Simulation summary

K3Rb3H4Br2 (C2, monoclinic) | DFT-HSE06 (remark: doubtful) | direction-averaged hole mass m_h (harmonic mean) 2.961 m₀
ecandrewsite (zinc metatitanate), +1% strain applied along the [0001] axis | DFT (LDA) | direction-averaged hole mass m_h (harmonic mean) 1.405 m₀
Cs2NaYbCl6 (Fm-3m, cubic), biaxial ε_∥ = +2.4%, (001) plane | DFT-HSE06 (remark: doubtful) | direction-averaged hole mass m_h (harmonic mean) 1.970 m₀
CuAsSeTe (R-3m, rhombohedral) | r2SCAN+D3(BJ) | direction-averaged hole mass m_h (harmonic mean) 0.358 m₀
hexagonal mercuric oxide, -1% strain applied along the [11-20] axis | HSE06+D3 (remark: doubtful) | direction-averaged hole mass m_h (harmonic mean) 1.570 m₀
C14H10N4 (P-1, triclinic) | rVV10 (remark: doubtful) | direction-averaged hole mass m_h (harmonic mean) 2.774 m₀
LiAgB2S4 (I-4, tetragonal) | DFT-PBEsol | direction-averaged hole mass m_h (harmonic mean) 0.985 m₀
SnPt4S10 (C2/m, monoclinic) | r2SCAN+D3(BJ) | direction-averaged hole mass m_h (harmonic mean) 1.479 m₀
silver thioarsenate (Pmn21, orthorhombic), +2.25% [100]/[010] shear strain | MS-B86bl | direction-averaged hole mass m_h (harmonic mean) 0.990 m₀
Bi2WO6 (Aea2) | DFT-r2SCAN | direction-averaged hole mass m_h (harmonic mean) 4.274 m₀
GaAl4P2As3 (R3m, rhombohedral), +1.8% [11-20]/[0001] shear strain | AK13 | direction-averaged hole mass m_h (harmonic mean) 0.344 m₀
Cs2HAuI6 (I4/mmm, tetragonal) | DFT-r2SCAN (remark: doubtful) | direction-averaged hole mass m_h (harmonic mean) 1.153 m₀
zircon-type ytterbium arsenate, +3% strain applied along the [001] axis | MS2 (remark: doubtful) | direction-averaged hole mass m_h (harmonic mean) 2.573 m₀
TeAsI (P3m1, trigonal) | PBEsol+D3(BJ) | direction-averaged hole mass m_h (harmonic mean) 0.256 m₀ | polycrystalline shear modulus in the Voigt-Reuss-Hill approximation 24.00 GPa | VRH Young's modulus 59.60 GPa | elastic stiffness constant C11 82.51 GPa | elastic stiffness constant C12 20.60 GPa
Pb2HfS4 (Pbam, orthorhombic) | mBEEF (remark: doubtful) | direction-averaged hole mass m_h (harmonic mean) 0.554 m₀
CIN (Pmmn, orthorhombic) | optB88-vdW | direction-averaged hole mass m_h (harmonic mean) 1.082 m₀
BaIn2O4 (P21/m, monoclinic), biaxial ε_∥ = +1.6%, (100) plane | DFT-r2SCAN (remark: doubtful) | direction-averaged hole mass m_h (harmonic mean) 1.837 m₀
CO2 (Pa-3), at 1 GPa | HLE17 (remark: doubtful) | direction-averaged hole mass m_h (harmonic mean) 5.705 m₀
Sr2BiAsO2Te3 (Cm), on the lattice of Sr2BiSbO2Te3 | r2SCAN+rVV10 | direction-averaged hole mass m_h (harmonic mean) 0.259 m₀
RaMgSbH (P3m1, trigonal), constrained to the RaMgAsH lattice | r2SCAN+SOC | direction-averaged hole mass m_h (harmonic mean) 0.384 m₀
Cs2NaScCl6 double perovskite (Fm-3m), +1% biaxial strain in the (001) plane | DFT-HSE06 (remark: doubtful) | direction-averaged hole mass m_h (harmonic mean) 1.836 m₀
RbMgAgTe2 (I-4m2, tetragonal) | DFT-HSE06 (remark: doubtful) | direction-averaged hole mass m_h (harmonic mean) 0.875 m₀
LiHg2TlS4 (I-42m, tetragonal) | PBEsol+D3(BJ) | direction-averaged hole mass m_h (harmonic mean) 0.247 m₀ | polycrystalline shear modulus in the Voigt-Reuss-Hill approximation 10.96 GPa | VRH Young's modulus 30.65 GPa | elastic stiffness constant C11 54.98 GPa | elastic stiffness constant C12 47.34 GPa
NaLuTe2 (R-3m, rhombohedral) | DFT-PBEsol | direction-averaged hole mass m_h (harmonic mean) 0.281 m₀ | polycrystalline shear modulus in the Voigt-Reuss-Hill approximation 20.73 GPa | VRH Young's modulus 51.49 GPa | elastic stiffness constant C11 71.08 GPa | elastic stiffness constant C12 18.45 GPa
wolframite-type nickel tungstate, uniaxial [010] strain of +4.5%, laterally clamped | DFT-PBEsol (remark: doubtful) | direction-averaged hole mass m_h (harmonic mean) 1.065 m₀
BiInF6 (R-3, rhombohedral) | DFT-r2SCAN | direction-averaged hole mass m_h (harmonic mean) 1.660 m₀ | polycrystalline shear modulus in the Voigt-Reuss-Hill approximation 13.82 GPa | VRH Young's modulus 32.10 GPa | elastic stiffness constant C11 26.08 GPa | elastic stiffness constant C12 -0.58 GPa
Sr4Li3AgTe4F4 (I-42m), -3% uniaxial strain along [110] | DFT-r2SCAN (remark: doubtful) | direction-averaged hole mass m_h (harmonic mean) 0.568 m₀
C2H8CdN2O4Te2 (P21/c, monoclinic), P = 8 GPa | HLE16 (remark: doubtful) | direction-averaged hole mass m_h (harmonic mean) 1.696 m₀
C3H5ClN2S (P21/c) | rVV10 (remark: doubtful) | direction-averaged hole mass m_h (harmonic mean) 4.243 m₀
Ba3SrNb2O9 (P-3m1, trigonal) | MGGAC (remark: doubtful) | direction-averaged hole mass m_h (harmonic mean) 1.872 m₀
In4PAs3 (Amm2) | rSCAN (remark: doubtful: the gap is so narrow that the bands may be inverted) | direction-averaged hole mass m_h (harmonic mean) 0.062 m₀
RbYbSe2 (P63/mmc, hexagonal) | mTASK (remark: 4f levels left out) | direction-averaged hole mass m_h (harmonic mean) 0.620 m₀